Calculated properties

| compound | system | functional | remark | result |
|---|---|---|---|---|
| BN in the cubic F-43m structure with 3.12% of the N atoms replaced by O (2.7×10²¹ cm⁻³) | non-SOC calculation, ordered array of neutral impurities, host at its undoped r2SCAN lattice constants | TASK on r2SCAN geometries | not checked against measurements | shift of the valence band edge on doping (aligned at the host's cores) -0.132 eV; spectral weight kept by the valence band edge 99 %; share of the valence band edge on O 1.6 %; shift of the conduction band edge on doping (aligned at the host's cores) -0.159 eV; spectral weight kept by the conduction band edge 98 %; share of the conduction band edge on O 2.3 % |
| anatase TiO2:Sn (I41/amd) with Sn_Ti on 3.12% of Ti sites, 9.1×10²⁰ cm⁻³ | non-SOC calculation, ordered array of neutral impurities, host at its undoped r2SCAN lattice constants | TASK on r2SCAN geometries | not checked against measurements | shift of the valence band edge on doping (aligned at the host's cores) -0.009 eV; spectral weight kept by the valence band edge 99 %; share of the valence band edge on Sn 0.1 %; shift of the conduction band edge on doping (aligned at the host's cores) 0.046 eV; spectral weight kept by the conduction band edge 92 %; share of the conduction band edge on Sn 0.0 % |